Simulation summary

| compound | system | method | remark | result |
|---|---|---|---|---|
| gas-phase reaction Zn(acac)2(NH2Me) → Zn(acac)2 + MeNH2 | acac: acetylacetonato | a collision-limit estimate on ωB97M(2)//PBE0-D3(BJ) | not checked against measurements | log10 of an upper bound on the high-pressure rate constant in s⁻¹ (200 °C) 12.1; log10 of an upper bound on the high-pressure rate constant in s⁻¹ (300 °C) 13.0 |
| In-Zn-O in the amorphous phase (In:Zn at. ratio 2:1) | O atom (neighbours Zn at 2.02 Å (which has 4 O), In at 2.09 Å (6 O), Zn at 2.09 Å (5 O), In at 2.16 Å (5 O); 2.66 Å from the defect) at interstitial H (charge 0; as H on metal; nearest metals Zn at 1.7 Å, In at 2.1 Å, Zn at 3.0 Å, Zn at 3.3 Å and In at 3.4 Å) | LAK on r2SCAN geometries | a learned potential made the glass; the structure isn't a minimum in HSE06; this form is never the stable one in HSE06 | net s spin on the atom (in its PAW sphere) 0.002 electrons; net p spin on the atom (in its PAW sphere) 0.071 electrons |
| reaction RuCp2(g) + CH3CH2OH(g) → Ru(s) + 2 CpH(g) + CH3CHO(g) | - | optB88-vdW//rev-vdW-DF2 | this method missed its lab check, putting depositions too far uphill | electronic reaction energy 0.81 eV; reaction free energy with each gas at 1 bar (200 °C) -0.28 eV; reaction free energy with each gas at 1 bar (300 °C) -0.48 eV; reaction free energy with each gas at 1 bar (400 °C) -0.67 eV |
| pristine AlN (101̄0) facet | Cl atom (bonded to Al of the surface) of the adsorbed product of the step MoO2Cl2 → MoO2Cl* + Cl*, surface coverage 1.08 nm⁻² | r2SCAN on r2SCAN+rVV10 geometries | the product may have lower forms | Bader charge of Cl (ground state) -0.80 e; Bader charge of Cl (with the core hole, counting its charge) -0.02 e; adsorbate's gain of Bader electrons with the core hole (which overstates the charge transfer) 0.16 |
| clean (110) facet of W | reaction Hf(NMe2)4 → Hf(NMe2)3* + NMe2* (Hf(NMe2)4 = tetrakis(dimethylamido)hafnium) at a full inhibitor layer of methanesulfonic acid (bound by MeSO3H → CH3SO3* + ½ H2; 6.1 per nm²), less one molecule per cell,, 1.48 nm² supercell, gas pressure 10 Pa | transition-state theory on rev-vdW-DF2//r2SCAN+rVV10 | not checked against measurements; a lower path may exist; from a constrained structure, not a true saddle; its electronic state is in doubt; the inhibitors move aside, over an unknown barrier; with estimated vibrations | log10 of the rate constant of the reaction from the adsorbed state in s⁻¹ (250 °C) -25.4 |
| gas-phase ion-pair formation e⁻ + RuMeF → RuMe⁺ + F⁻ + e⁻ | - | ωB97M-V//ωB97X-D3(BJ) | not checked against measurements; a ground state's spin is unsure | thermochemical threshold energy at 0 K 8.71 eV |
| reaction PF₃(a) → PF₂(a) + F(a) on RhSi(011) in the MnP structure with Si termination (axes b < a < c) | - | r2SCAN+rVV10//rev-vdW-DF2 | the same calculation in rev-vdW-DF2 missed its lab check | activation barrier from the adsorbed reactant 0.55 eV; energy of the transition state relative to the gas-phase reactant -0.90 eV |
| freestanding Hf₀.₅Zr₀.₅O₂ membrane with (100) faces and 7 cation layers, derived from the antipolar orthorhombic Pbca polymorph | hkl relative to a 10.0 Å × 5.2 Å × 5.1 Å cell, alternating Hf and Zr cation planes, unpassivated | r2SCAN+rVV10 | not checked against measurements; the k-mesh can miss a band edge | electron affinity (from the bulk band edge, face with the higher vacuum level) 3.43 eV; electron affinity (from the bulk band edge, face with the lower vacuum level) 3.30 eV |
| W(110), with half a layer of O in threefold hollows (2×1) versus amorphous SiO2 with 4.1 OH per nm² | initial uptake of tetrakis(ethylmethylamido)hafnium with no inhibitor, precursor at 10 Pa | transition-state theory on rev-vdW-DF2//r2SCAN+rVV10 (no better than guessing on published processes) | this method missed its lab check on sticking probabilities; first steps on ideal surfaces, not a film's selectivity; one patch of a glass that a learned potential made; the slab has a lower form; this approach missed its lab check on selectivity; uptake on O-covered W may be too high; uptake on SiO2 may be too high | log10 of the uptake rate on O-covered W over that on SiO2 (150 °C) 0.0; log10 of the uptake rate on O-covered W over that on SiO2 (250 °C) 0.0; log10 of the uptake rate on O-covered W over that on SiO2 (350 °C) 0.0 |
| (101) face of alpha-cristobalite SiO₂ carrying 4.9 hydroxyls per square nanometre as single silanols | B atom (bonded to 3 H, and to O of the surface) of intact adsorbed BH3, surface coverage 0.61 nm⁻² | PBEsol ΔSCF on r2SCAN+rVV10 geometries | its lab check passed, but had no case like this | core-level B 1s binding energy (from the vacuum level of the adsorbate-free surface, calibrated to one measured line) 195.07 eV |
| CO2 adsorbed on 4H-SiC(0001), with one H on each top Si atom | coverage 1.02 per nm², intact | r2SCAN+rVV10 | - | shortest nonbonded distance from adsorbate C to surface H 2.86 Å; largest change in C-O bond length on adsorption 0.001 Å |
| deprotonation of [Hf(HPO₄)(OH)₂(H₂O)₃] to [Hf(HPO₄)(OH)₃(H₂O)₂]⁻ and H⁺ in aqueous solution | ligand, in any protonation state: phosphate | DLPNO-CCSD(T)/CBS//B3LYP-D4 plus ωB97M-V/SMD solvation with no outer waters and a literature proton hydration energy | the same calculation in ωB97M-V/SMD missed its lab check; the method's mean absolute error on like measurements is 4.4 log units | pKa at 25 °C 4.1 |